Calculated properties

- 2H-AlN, vacancy-Si pair (V_Al–Si_Al), charge +1, spin 3/2, about C1 symmetry, nucleus: Si with 4 N at 1.70 to 1.79 Å, part of the defect, 5.02 Å from the atom with the most spin: DFT-HSE06 (remark: the ground state is unsure) net spin on the atom (in its Voronoi cell) -0.001 electrons, net s spin on the atom (in its PAW sphere) -0.001 electrons, net p spin on the atom (in its PAW sphere) -0.001 electrons, net d spin on the atom (in its PAW sphere) 0.002 electrons
- pristine (001) facet of m-HfO2, surface O atom (bonded to Hf, and to Cl of the adsorbate; 0.6 Å above the adsorbate-free surface's top heavy atom) beside reacted ClF3 (split into ClF (on O) and 2 × F (on Hf)), coverage 0.95 × 10¹⁴ cm⁻²: HSE06 ΔSCF on r2SCAN+rVV10 geometries (remark: its lab check passed, but had no case like this; the surface is metastable, as it has a lower form; other products may be lower) core-level O 1s binding energy (from the vacuum level of the adsorbate-free surface, calibrated to one measured line) 538.47 eV, core-level O 1s binding-energy shift (relative to the substrate's own line) 2.43 eV
- short-circuited W(110)/Hf0.5Zr0.5O2(001)/W(110) capacitor with a polar Pca2_1 film, 8 cation planes thick, ordered alloy, bcc W strained to fit the film, single domain, polarization counted from cubic fluorite, with Ge in place of all the outermost cations at its top interface, polarized away from the top interface: LDA on r2SCAN+rVV10 geometries (remark: not checked against measurements; an interface reacted) shift of the top interface's electron barrier from the stoichiometric interface's 1.12 eV
- SiC (space group F-43m), substitutional Sc on the Si site at the Si-core 90° Shockley partial, Burgers vector 1/6⟨112⟩, line along ⟨110⟩, glide plane (111), core structure: glide set, with the double-period reconstruction, one defect per 12.3 Å of line: DFT-r2SCAN distance from Sc to its nearest atom (at the core, charge +1) 2.11 Å, Löwdin charge of Sc (at the core, charge +1) 0.95 e, distance of its best site from the core's centre (charge +1) 0.5 Å, excess Voronoi volume of its best site in the clean core (charge +1) 10.9 %
- reactant complex of the gas-phase abstraction Ir(Me-amd)(CO)2 + CH3 → Ir(CH3NC(CH2)NCH3)(CO)2 + CH4, doublet; Me-amd: N,N'-dimethylacetamidinate: PW6B95-D3(BJ)//ωB97X-D3(BJ) (remark: not checked against measurements) enthalpy at 298 K relative to the separated reactants -6.4 kJ/mol
- amorphous In-Ga-Zn-O (In:Ga:Zn = 3:2:1), Ga atom (bonded to 4 O; 2.60 Å from the defect) at an O vacancy (charge 0; the missing O was bonded to 1 In, 1 Ga and 1 Zn; nearest metals Zn at 2.1 Å, In at 2.3 Å, Ga at 2.5 Å, Ga at 2.6 Å and Zn at 3.2 Å): DFT-r2SCAN (remark: not checked against measurements; a learned potential made the glass; with the core hole its sign may differ) initial-state Ga 1s binding-energy shift (relative to its element's mean in the defect-free film) -0.07 eV, initial-state Ga 1s binding-energy shift (relative to the same atom without the defect) 0.08 eV
- pristine Mo(100) after an uptake of 5.1 S atoms nm⁻², recoil ejection of S from the surface, outermost S atom with 5 S-Mo bonds to the surface, 7.471 eV recoil along the outward surface normal, 0.79 nm² cell, 0 K, single trajectory: r2SCAN molecular dynamics force pulling the S back (at 96.02 fs) 0.34 eV/Å
- aqueous [Ru(C2HO4)(H2O)5]⁺, octahedral, singlet, ligand bound by 1 carboxyl O, protonated at carboxyl O; ligand, in any protonation state: oxalate: ωB97M-V/SMD//B3LYP-D4 with 12 explicit outer waters total intrinsic atomic orbital charge on the outer waters 0.37 e
- one Sc atom on free-standing graphene with a divacancy rebuilt as three pentagons and three heptagons, where it lands: r2SCAN+rVV10 (remark: this method missed its lab check) distance from the sheet's mid-plane 1.56 Å
- interface-adjacent H interstitial in the HfO2/GaN(0001) heterostructure, 1.1 Å into the amorphous HfO2 from interface 1, the Ga face, (0001), of GaN against HfO2, bonded to 1 O at charge +1, bonded to 1 Ga + 1 Hf at charge -1: DFT-HSE06 (remark: one site in one model; one charge is only metastable; the glass itself may hold the carrier; its depth differs with its charge; this method missed its lab check; includes rebonding) mass-weighted displacement ΔQ between the charge states (+1/-1) 22.9 amu^½ Å
- CHCHCCHCHC adsorbed on the Pt (111) facet: rev-vdW-DF2 net Bader charge on the adsorbate -0.21 e, work function change on adsorption (one adsorbate per 1.29 nm²) -0.88 eV, highest harmonic wavenumber of the adsorbate 3050 cm-1
- amorphous In-Ga-Zn oxide (In:Ga:Zn = 1:1:2), Ga atom (with a share of the trapped electrons; neighbours O at 1.86, 1.94 and 2.00 Å; nearest metal Zn at 2.47 Å; 1.85 Å from the defect) at an O vacancy (charge 0; the missing O was bonded to 2 Ga and 1 Zn; nearest metals Zn at 1.5 Å, Ga at 1.8 Å, Ga at 2.1 Å, Zn at 3.1 Å and Zn at 3.3 Å): DFT-r2SCAN (remark: a learned potential made the glass; includes a lasting rearrangement of the glass) gain of s electrons in the atom's sphere (relative to the same atom without the defect) 0.15